With HSE06, we obtain for tetragonal AlZnSm₂ [P4/mmm, tetragonal] (lattice fixed to that of Sm₂ZnIn) a calculated band gap of 0.00 eV.

Calculations on hexagonal ZnAgHf₄N₂ [P6̄m2, hexagonal] with PET-MAD-S 1.6 (machine-learned potential) yield a volume of 15.7 Å³ per atom.

With HISS, we obtain for Sr2NaLaIr [P4/mmm] a volume of 40.8 Å³ per atom.

Calculations on monoclinic GaIn₃P₂Sb₂ [Cm, monoclinic] (external pressure of 1 GPa) with HSE06 yield a calculated smallest direct gap of 0.414 eV.

Calculations on Hf2Ir2BiSb [P-4m2] with PET-OMAD-S (machine-learned potential) (remark: without LO-TO splitting) yield a highest zone-center phonon frequency of 183 cm⁻¹.

With HSE03, we obtain for tetragonal ordered MgSe₀.₅Te₀.₅ [I4̄2d, tetragonal] (biaxial ε∥ = -0.75%, (100) plane) a calculated smallest direct gap of 3.032 eV.

With PET-OMat-S (machine-learned potential), we obtain for tetragonal NiAgP [P4/nmm, tetragonal] a formation energy of -0.14 eV per atom.

With r2SCAN, we obtain for CuAuSn [P4/nmm] a density of states within about 0.2 eV of the Fermi level of 0.348 states/eV per atom, a Drude plasma energy (mean over directions) of 7.521 eV, a Drude plasma energy (in the basal plane) of 7.530 eV, a Drude plasma energy (along c) of 7.504 eV, a resistivity times mean free path, ρλ (mean over directions) of 10.06 10⁻¹⁶ Ω m² and a resistivity times mean free path, ρλ (in the basal plane) of 9.917 10⁻¹⁶ Ω m².

With PET-OMat-S+D3(BJ) (machine-learned potential), we obtain for hexagonal AlRbSi [P6₃/mmc, hexagonal] (lattice fixed to that of KAlSi) a lowest optical phonon at the zone centre (negative if imaginary) of 61.48 cm⁻¹.

With HSEsol, we obtain for rhombohedral ordered In₀.₂Al₀.₈P [R3m, rhombohedral] a volume of 21.1 Å³ per atom.

Calculations on tetragonal TiZrCl₅F [I4mm, tetragonal] with SevenNet-l3i5 (machine-learned potential) (remark: not the ground state) yield a formation energy of -1.88 eV per atom.

Calculations on TaNi2Al [P4/mmm] with r2SCAN yield a density of 10.51 g/cm³, a mean distance to the nearest neighbour of 2.513 Å, a lattice constant a of 2.801 Å, a lattice constant c of 6.552 Å and a mean distance from the Ni site to its 13 nearest neighbours of 2.669 Å.